Computed values

Compound & Space group & Case & Functional & Remark & Result \\
\hline
YCuSSe & Cmm2 & - & MACE-MPA-0 (machine-learned potential) & - & heat of formation -1.26 eV per atom \\
Pb2MgSnTe4 & R3m & -2% biaxial strain in the (11-20) plane & GGA-PBEsol & without LO-TO splitting & highest phonon wavenumber at q = 0 (without LO–TO splitting) 217 cm-1 \\
3R delafossite YCuO2 & - & -1% uniaxial strain along [11-20] & r2SCAN meta-GGA & - & cell volume per atom 15.2 Å³/atom \\
α-V2O5 & - & +3% biaxial strain in the (100) plane & r2SCAN meta-GGA & - & strain energy per atom 7.081 meV per atom; mean biaxial stress (tension positive) 2.688 GPa \\
tetragonal LuTa2Ru3 & P4/mmm & - & PET-OMAD-S (machine-learned potential) & - & C44 65.64 GPa; Poisson's ratio (Voigt–Reuss–Hill average) 0.311; aggregate compressional wave velocity V_P 4.471 km/s; speed of sound (shear waves, polycrystal) 2.343 km/s; Θ_D (elastic) 306.8 K \\
tetragonal Ru2AlGe & P4/mmm & - & r2SCAN meta-GGA & - & density of electronic states g(E) within roughly 0.4 eV on either side of the Fermi level 0.440 states/eV per atom \\
Lu4Cu4O4SSe3 & P4mm & - & PET-OMAD-S (machine-learned potential) & doubtful: it relaxed to a cell whose proportions differ from the given one's by over 8% & G_H 26.92 GPa; VRH Young's modulus 72.98 GPa; C11 142.3 GPa; C12 58.67 GPa; C13 60.75 GPa; C33 115.7 GPa \\
trigonal MgCd7SSe7 & P3m1 & - & GGA-PBEsol & - & cell volume per atom 27.4 Å³/atom \\